Calculated properties

compound; space group; method; bulk modulus K [GPa]
H10B2N2; Pc; r2SCAN+rVV10; 18
Ba2Mg2Sb2O; P63/mmc; r2SCAN+rVV10; 46